First-principles data

At the HSE06 level, the complex formed by lanthanum substituting for aluminum and gallium substituting for aluminum in corundum (Al<sub>2</sub>O<sub>3</sub>) (charge -1, spin 1/2, about C1 symmetry, nucleus: Al with 6 O at 1.84 to 1.98 Å, 3.67 Å from the atom with the most spin) (remark: this charge is never the stable one; the isotropic part lacks core polarization) shows an isotropic ²⁷Al hyperfine coupling a of 7.39 MHz and an axial ²⁷Al hyperfine coupling b (A∥ = a + 2b) of 0.36 MHz.
According to DD-r2SCAN, the complex formed by an oxygen monovacancy and silver substituting for zinc in ZnO (total magnetic moment 1 μB for q = +2 and 0 μB for q = +1) (remark: such values missed their lab check) has a relaxation energy (charge +2, from the geometry of charge +1) of 0.81 eV, a Huang Rhys factor (charge +2, from the geometry of charge +1) of 54, an effective phonon energy (charge +2, along the +2/+1 configuration coordinate) of 12 meV, a relaxation energy (charge +1, from the geometry of charge +2) of 0.99 eV, a Huang Rhys factor (charge +1, from the geometry of charge +2) of 62 and an effective phonon energy (charge +1, along the +2/+1 configuration coordinate) of 13 meV.
At the PBEsol on HSE06 geometries level, the complex formed by an arsenic monovacancy and a gallium-on-arsenic antisite in GaAs (charge +2, spin 1/2, about Cs symmetry, nucleus: Ga with 4 As at 2.45 to 2.47 Å, 6.15 Å from the atom with the most spin, mean of 2 alike) (remark: probably depends on the cell's size; the isotropic part lacks core polarization) shows an isotropic ⁶⁹Ga hyperfine coupling a of 20.7 MHz and an axial ⁶⁹Ga hyperfine coupling b (A∥ = a + 2b) of 5.73 MHz.
According to LAK with a full core hole on r2SCAN geometries, an O atom (neighbours Ga at 1.83 Å (which has 4 O), Zn at 1.98 Å (4 O), In at 2.16 Å (5 O), Zn at 2.49 Å (5 O)) in a-InGaZnO<sub>4</sub> (low density, 5.53 g/cc) (melt-quench model no. 6, without defects, 1 eV smearing, energy calibration from the experimental ZnO peak position) (remark: such values missed their lab check; a learned potential made the glass) has an onset of the O K-edge absorption (where the cross-section reaches 0.25 Mb) of 532.05 eV, a centroid of the O K-edge absorption (over 528 to 548 eV) of 538.36 eV, a peak energy of the O K-edge absorption (1st of 2 peaks) of 534.1 eV and a peak energy of the O K-edge absorption (2nd of 2 peaks) of 537.8 eV.
According to PBEsol, the band of the antisymmetric N-H stretch of NH2 bonded to two Ir (2 modes per cell) at the reacting site after the step N2H4 → NH2* + NH2* (N2H4 dissociates at its N-N bond) on bare Ir(111) surface (A<sub>cell</sub> = 1.0 nm²) (remark: not checked against measurements; the product may have lower forms) has an infrared intensity (per cell, field normal to the surface) of 0.0 km/mol.
At the r2SCAN level, cubic In<sub>2</sub>O<sub>3</sub> (space group Ia-3) in which Se replaces 3.12% of the In atoms (9.5×10²⁰ cm⁻³) (ordered neutral dopants, site coordinated by 6 O, undoped-host r2SCAN lattice, point symmetry 1) (remark: not checked against measurements; another form is close in energy, and other methods may prefer it) shows a mean nearest-neighbor distance of Se of 2.148 Å, a shortest nearest-neighbor distance of Se of 1.783 Å, a longest nearest-neighbor distance of Se of 2.687 Å, a displacement of Se from the lattice site of 0.25 Å, a mean nearest-neighbor distance of the replaced atom in the undoped host of 2.189 Å and a mean linear lattice strain if the cell were freed of 0.194 %.
According to HSE06 on r2SCAN geometries, a Zn atom (bonded to 4 O; 3.86 Å from the defect) at an O vacancy holding two H (charge 0; as two H on metals; the missing O was bonded to 2 In, 1 Ga and 1 Zn; nearest metals Zn at 2.1 Å, Ga at 2.1 Å, In at 2.2 Å, In at 2.3 Å and In at 3.4 Å) in amorphous 5:1:3 indium-gallium-zinc oxide (remark: such values missed their lab check; a learned potential made the glass) has a quadrupole coupling C_Q of ⁶⁷Zn of -24.4 MHz.
According to RPBE//rev-vdW-DF2, Rh–acac bond scission in Rh(acac)(CO)<sub>2</sub>* yielding Rh(CO)<sub>2</sub>* + acac* on Rh(111) precovered by 11.4 Al per nm² (1.57 nm² cell, acac: acetylacetonate) (remark: the layer has a lower arrangement that the search missed; the barrier may be far too high, as the path may not begin at the reactant's lowest pose; the surface itself rearranges; the layer rearranges into a higher form than its reference, and a lower one may exist; the search may have missed a lower arrangement of the layer) has an energy of the transition state relative to the gas-phase reactant of -1.81 eV.
At the LDA level, an α-In<sub>2</sub>Se<sub>3</sub>-type AlInTe<sub>3</sub> monolayer ordered Te-Al-Te-In-Te upward (the polar form is the one with its fourfold metal below, in a form with sixfold metals and the middle anion off-centre, on its own relaxed lattice) (remark: not checked against measurements; the gap closes away from the polar form, so it's sensitive to the k-mesh) shows an energy relative to the polar form of -41.13 meV per 5-atom cell.
At the transition-state theory on RPBE//r2SCAN+rVV10 level, the reaction O-AlMe2* + MeOH → O-AlMe(OMe)* + CH4 (co-reactant's ligand exchange; following O-H* + AlMe3 → O-AlMe2* + CH4; the grafted Al is bonded to one O and one OH of the surface) on low-cristobalite SiO<sub>2</sub>(101) carrying 4.9 single (Q³) SiOH groups per 100 Å² (lateral cell size 1.63 nm²) (remark: r2SCAN+rVV10 missed its lab check on barriers) shows a log10 of the rate constant of crossing the barrier in s⁻¹ (from the adsorbed state, 100 °C) of 4.2, a log10 of the rate constant of crossing the barrier in s⁻¹ (from the adsorbed state, 200 °C) of 5.8, a log10 of the rate constant of crossing the barrier in s⁻¹ (from the adsorbed state, 300 °C) of 6.9 and a log10 of the rate constant of crossing the barrier in s⁻¹ (from the adsorbed state, 400 °C) of 7.7.
According to HSE06 (relaxed in HSE06), a-InGaZnO (In:Ga:Zn = 4:1:1) with one O atom replaced by Cl (remark: a learned potential made the glass; not checked against measurements; the sites that gave a value needn't be typical) has a standard deviation over sites of the reaction energy of filling the O vacancy (from ½Cl2, charge +2 when empty and +1 when filled, Fermi level at the conduction band minimum) of 0.61 eV.
According to r2SCAN+rVV10, P (001) (Cmce) (black-phosphorus-type structure, axes a < c < b, 17.9 Å slab, relaxed in the 1×1 cell, cut between atomic planes 0.76 Å apart, for the outermost P atom) has an outward displacement from the bulk site of -0.30 Å, a lateral displacement from the bulk site of 0.20 Å, a Bader charge of 0.05 e and a shortest P-P distance of 2.136 Å.
At the r2SCAN-D4/SMD//B3LYP-D4 level, the rupture by HF in an aqueous medium of the silicon-silicon bond in the Si(OH)<sub>3</sub>-Si(SiH<sub>3</sub>)<sub>2</sub>GeH<sub>3</sub> cluster used to model SiGe (extra explicit waters: 3, etchant: 1 M, mechanism: associative) (remark: this method missed its lab check; the change with temperature is unreliable) shows a log10 of the Eyring rate per bond in s⁻¹ (80 °C, 1 mol/L of etchant) of 4.6.
At the harmonic transition-state theory on rev-vdW-DF2 level, the reaction SiHCl3* → SiHCl2* + Cl* on Ni/Si-terminated NiSi(010) (axes b < a < c) (remark: this method missed its lab check on barriers) shows a log10 of the forward rate constant in s⁻¹ (200 °C) of 10.0, a log10 of the forward rate constant in s⁻¹ (300 °C) of 10.5, a log10 of the forward rate constant in s⁻¹ (400 °C) of 10.8, a log10 of the backward rate constant in s⁻¹ (300 °C, per site at unit coverages) of 4.9 and a log10 of the reaction probability per collision from the gas (300 °C) of 0.0.
At the binary-encounter-Bethe (BEB) theory on Hartree-Fock orbitals with an ωB97M-V threshold level, gaseous SbCl3(NMe3) (name: trichloro(trimethylamine)antimony) (remark: not checked against measurements) shows a total electron-impact ionization cross section at 70 eV of 23.3 Å², a total electron-impact ionization cross section at 100 eV of 22.5 Å², a total electron-impact ionization cross section at 200 eV of 17.5 Å², a total electron-impact ionization cross section at 500 eV of 10.1 Å² and a total electron-impact ionization cross section at 1000 eV of 6.08 Å².
According to ωB97M-V with measured sublimation enthalpies, the reaction WBr5(g) + 5/8 Si2H6(g) → W(s) + 5/4 SiBr4(g) + 15/8 H2(g) (remark: this method missed its lab check) has a reaction enthalpy at 298 K of -4.01 eV.
According to r2SCAN+rVV10, single-layer SnS-type Sn<sub>2</sub>SSe with upper Sn/S and lower Sn/Se atoms (with the polar displacement along the diagonal, on its own relaxed lattice) (remark: not checked against measurements) has an energy relative to the polar form of 29.51 meV per 4-atom cell.
According to ωB97M-V/SMD//B3LYP-D4, SiF<sub>3</sub>-CH<sub>2</sub>SiH<sub>3</sub> Si-C bond oxidation by aqueous H<sub>2</sub>O<sub>2</sub>, cluster model of SiC or SiCO (1 M etchant, +3 explicit H2O, multi-step oxidation) (remark: this method missed its lab check) has an electronic energy of the reactant complex relative to the separated reactants of -21.2 kJ/mol, an electronic energy of the first transition state relative to the separated reactants (Si-O forms and H transfer) of -7.4 kJ/mol, an electronic energy of the intermediate relative to the separated reactants (adduct) of -10.6 kJ/mol and an electronic energy of the product complex relative to the separated reactants of -347.4 kJ/mol.
According to RPBE, P substituting for Cu at the coincidence interface of Al-terminated θ-CuAl2(001) with Ti(0001) (area per solute 1.08 nm², surface cell ratio 3:15, relative rotation 15°, residual Ti strain 0.1% / -3.6%) (remark: the same calculation in r2SCAN missed its lab check; an idealized interface, with no sites tried inside the Ti; the partner has distorted; the interface was relaxed in a higher electronic state; the conductor would break within itself first; the fracture surfaces are metastable) has a Rice-Wang change in the work of separation per solute atom (negative if embrittling) (solute on the Ti fracture surface) of -0.34 eV.
According to r2SCAN+rVV10, a free-standing 6-cation-layer (01-11) slab of hexagonal P-3m1 La<sub>2</sub>O<sub>3</sub> (Miller-indexed on a 3.9 × 3.9 × 6.1 Å cell, 2×1 surface supercell, 3 × (1 O → 2 F) on each face per 55 Å² cell) (remark: not checked against measurements) has a surface stress along the cell's 7.86 Å edge (positive if tensile) of -0.44 N/m, a surface stress perpendicular to the cell's 7.86 Å edge (positive if tensile) of 0.82 N/m and a magnitude of the shear surface stress along the cell's 7.86 Å edge of 0.04 N/m.
According to DD-RSH-CAM, a substitutional titanium dopant in Si (remark: this method missed its lab check) has a highest stable charge of 0.00 e and a lowest stable charge of -1 e.
At the r2SCAN level, rhenium substituting for hafnium in baddeleyite-type HfO<sub>2</sub> (defect charge of +3) shows a Bader charge of O (one atom 1.8 Å from the defect's centre) of -1.03 e, a Bader charge of O (one atom 1.9 Å from the defect's centre, the lower in value of 2 sorts there) of -1.12 e, a Bader charge of O (one atom 1.9 Å from the defect's centre, the higher in value of 2 sorts there) of -1.03 e, a Bader charge of O (mean over 2 atoms 2.0 Å from the defect's centre) of -1.15 e, a Bader charge of O (mean over 2 atoms 2.2 Å from the defect's centre) of -1.25 e and a Bader charge of Hf (one atom 3.4 Å from the defect's centre) of 2.66 e.
At the r2SCAN on r2SCAN+rVV10 geometries level, an N atom (in C6H18N3Ti; bonded to 2 H and Ti) of the adsorbed product of the step N-Ti(NEtMe)3* + NH3 → N-Ti(NH2)(NEtMe)2* + HNEtMe (earlier: Ti(NEtMe)4 binds at N-H and loses NEtMe as HNEtMe) on NH-terminated TiN(111) (1 ML of NH on the sites of the next N layer) (adsorption density 1.08 nm⁻²) (remark: an idealized termination; the product may have lower forms) shows a Bader charge of N (ground state) of -1.33 e.
At the rev-vdW-DF2 level, Al(Me-AMD)(CH<sub>3</sub>)<sub>2</sub> adsorbed on Al/Ir-terminated IrAl(110) (Me-amd: N,N'-dimethylacetamidinate) (remark: this method missed its lab check on binding energies) shows a harmonic free energy of adsorption at 10 Pa (200 °C) of -0.26 eV and a harmonic free energy of adsorption at 10 Pa (300 °C) of 0.08 eV.